Calculated properties

SiH4* → SiH3* + H* over RuSi(110) in the CsCl structure type, Ru/Si-terminated, carrying 6.2 CO/nm² (surface cell area 0.97 nm²) was studied in RPBE//rev-vdW-DF2 (remark: it may split as it lands), where its barrier height from the adsorbed reactant to the transition state equals 0.66 eV. the reaction Hf(MeCp)2(NH)* → Hf(MeCp)2N* + H* on Hf/N-terminated HfN(100) was studied in rev-vdW-DF2 (remark: this method missed its lab check; an adsorbate's ring lies on the surface, and has nearly left its metal), where its barrier height from the adsorbed reactant to the transition state equals 1.77 eV. the reaction Rh(C2H4)2(acac)* → Rh(C2H4)2* + acac* on Rh(211) precovered with 11.2 B per nm² (1.78 nm² cell, acac: acetylacetonate) was studied in optB88-vdW//rev-vdW-DF2 (remark: the same calculation in rev-vdW-DF2 missed its lab check on clean surfaces' barriers), where its barrier height from the adsorbed reactant to the transition state equals 0.44 eV. the reaction CH2CH* → CH2* + CH* on Al/Cu-terminated θ-CuAl2(101) was studied in RPBE//rev-vdW-DF2 (remark: the barrier may be too low, as DFT didn't follow the whole path), where its barrier height from the adsorbed reactant to the transition state equals 1.46 eV. the reaction N2H4* → 2 NH2* on Mo(321) precovered with 1.2 PhEt per nm² (1.67 nm² cell, PhEt: ethylbenzene) was studied in RPBE//rev-vdW-DF2, where its barrier height from the adsorbed reactant to the transition state equals 0.11 eV and its reverse E_a relative to isolated adsorbed products equals 3.87 eV. Within RPBE//rev-vdW-DF2, Si3H8* → SiH3SiH2SiH2* + H* on the Si-terminated NbSi2(10-12) surface with 7.8 CH3O/nm² preadsorbed (surface cell area 1.53 nm²) (remark: the surface itself rearranges; an adsorbed state may be short-lived; it may split as it lands; the barrier may be too high, as the path starts above the reactants' lowest state; the layer rearranges into a higher form than its reference, and a lower one may exist; the reactant is unbound in this method, so this means little) is found to have a barrier height from the adsorbed reactant to the transition state of 2.77 eV. Within r2SCAN+rVV10//rev-vdW-DF2, the reaction Ir(CH2CHCHCH2)(Cp)* → Ir(cyclo[CCHCHCHCH])(CH2CHCHCH2)* + H* on Ir(111) precovered with 5.6 CO per nm² (surface cell area 1.61 nm²) (remark: the same calculation in rev-vdW-DF2 missed its lab check on clean surfaces' barriers; the barrier may be too low, as DFT didn't follow the whole path) is found to have a barrier height from the adsorbed reactant to the transition state of 0.27 eV and an E_TS(covered) − E_TS(clean), both relative to the gas phase of -0.07 eV. the transfer of one hydrogen atom from Ni(CH2CHCH2)2* to the surface, leaving Ni(CH2CHCH2)(CH2CHCH)*, on NiSi(111) (Ni/Si-terminated, 1.7 preadsorbed CH2CHCH2/nm²) (surface cell area 1.16 nm²) was studied in RPBE//rev-vdW-DF2 (remark: the layer rearranges into a higher form than its reference, and a lower one may exist), where its barrier height from the adsorbed reactant to the transition state equals 0.77 eV and its E_TS relative to the gas-phase reactant equals 0.38 eV.